First-principles data

Sr2Ga3Al5 in P-4m2 / GAM / density of states within about 0.2 eV of the Fermi level: 0.395 states/eV per atom
Sc<sub>2</sub>RuCd<sub>2</sub> in #139 / DFT-r2SCAN / density of states within about 0.2 eV of the Fermi level: 0.370 states/eV per atom
HfNi<sub>2</sub>Si<sub>2</sub> in #139, +1% [001] uniaxial strain / revTPSS / density of states within about 0.2 eV of the Fermi level: 0.550 states/eV per atom / energy relative to the unstrained cell: 0.627 meV/atom / uniaxial stress, positive in tension: 1.727 GPa
MnIrCoGe in #216, under an applied pressure of 12 GPa / DFT-r2SCAN / density of states within about 0.2 eV of the Fermi level: 0.232 states/eV per atom / mean Fermi velocity: 6.544 10⁵ m/s / spin polarisation near the Fermi level: 92.29 % / largest spin moment on one atom: 3.472 μB
HfPSe in #71 / optPBE-vdW / density of states within about 0.2 eV of the Fermi level: 0.185 states/eV per atom
InHgBi<sub>2</sub>P<sub>2</sub> in #6, using the InHgBi<sub>2</sub>As<sub>2</sub> cell parameters / DFT-r2SCAN / density of states within about 0.2 eV of the Fermi level: 0.416 states/eV per atom
Ti<sub>4</sub>AuC<sub>2</sub>S in #187, using the V<sub>4</sub>AuC<sub>2</sub>S cell parameters / OFR2 / density of states within about 0.2 eV of the Fermi level: 0.612 states/eV per atom
Ti<sub>2</sub>S in #164 / DFT-PBEsol / density of states within about 0.2 eV of the Fermi level: 0.552 states/eV per atom / Drude plasma energy (along c): 2.236 eV / resistivity times mean free path, ρλ (along c): 27.16 10⁻¹⁶ Ω m²
WZrS<sub>2</sub>Se<sub>2</sub> in #156, under biaxial strain of +0.8% in the (0001) plane / r2SCAN+rVV10 / density of states within about 0.2 eV of the Fermi level: 0.294 states/eV per atom / energy relative to the unstrained cell: 1.889 meV/atom / mean in-plane stress, positive in tension: 1.713 GPa
BaRuAs in #129 / DFT-PBEsol / density of states within about 0.2 eV of the Fermi level: 0.736 states/eV per atom
PtCu in P4/mmm / OFR2 / density of states within about 0.2 eV of the Fermi level: 1.005 states/eV per atom / mean Fermi velocity: 3.748 10⁵ m/s
ScTiIr<sub>2</sub> in #65 / WC / density of states within about 0.2 eV of the Fermi level: 0.607 states/eV per atom / mean Fermi velocity: 4.505 10⁵ m/s
Ru<sub>2</sub>PtCuAl<sub>2</sub> in #5 / DFT-PBEsol / density of states within about 0.2 eV of the Fermi level: 0.619 states/eV per atom / shear modulus (Hill average): 94.93 GPa / Young's modulus (Hill average): 248.9 GPa / Drude plasma energy (mean over directions): 3.911 eV / resistivity times mean free path, ρλ (mean over directions): 13.42 10⁻¹⁶ Ω m² / Poisson's ratio (Hill average): 0.311
Heusler TaCo<sub>2</sub>Ga, under biaxial strain of -2.4% in the (001) plane / DFT-PBEsol / density of states within about 0.2 eV of the Fermi level: 0.646 states/eV per atom / mean Fermi velocity: 2.541 10⁵ m/s / spin polarisation near the Fermi level: 5.51 % / largest spin moment on one atom: 0.809 μB / energy relative to the unstrained cell: 9.697 meV/atom / mean in-plane stress, positive in tension: -2.873 GPa
TiTaAu in #129 / DFT-HSE06 / density of states within about 0.2 eV of the Fermi level: 0.633 states/eV per atom
Zr4B2TeSe in P-6m2, on the lattice of Zr4C2TeSe / DFT-r2SCAN / density of states within about 0.2 eV of the Fermi level: 0.458 states/eV per atom
full-Heusler HfNi<sub>2</sub>Sn / LAK / density of states within about 0.2 eV of the Fermi level: 0.497 states/eV per atom / mean Fermi velocity: 4.068 10⁵ m/s
LaZn<sub>2</sub>InGe in #44 / DFT-HSE06 / density of states within about 0.2 eV of the Fermi level: 0.307 states/eV per atom
YScCu<sub>2</sub>Ga<sub>2</sub> in #164, under an applied pressure of 9 GPa / r2SCAN+D3(BJ)-ATM / density of states within about 0.2 eV of the Fermi level: 0.378 states/eV per atom
SrAl<sub>2</sub> in #141, using the SrZn<sub>2</sub> cell parameters / r2SCAN+SOC / density of states within about 0.2 eV of the Fermi level: 0.633 states/eV per atom
Ru2Cu2Zn3Cd in Fmmm, +2% biaxial strain in the (001) plane, other dimensions held / r2SCAN+SOC / density of states within about 0.2 eV of the Fermi level: 0.409 states/eV per atom / energy relative to the unstrained cell: 12.04 meV/atom / mean in-plane stress, positive in tension: 6.573 GPa
ScRhGa<sub>5</sub> in #123 / HISS / density of states within about 0.2 eV of the Fermi level: 0.216 states/eV per atom
SrRu<sub>3</sub>Ga<sub>2</sub> in #191 / DFT-HSE06 / density of states within about 0.2 eV of the Fermi level: 0.527 states/eV per atom / spin polarisation near the Fermi level: -19.49 % / largest spin moment on one atom: 1.287 μB
D019 WCo<sub>3</sub>, -1% [0001] uniaxial strain / BEEF-vdW / density of states within about 0.2 eV of the Fermi level: 0.604 states/eV per atom / spin polarisation near the Fermi level: -30.89 % / largest spin moment on one atom: 0.397 μB / energy relative to the unstrained cell: 1.745 meV/atom / uniaxial stress, positive in tension: -4.670 GPa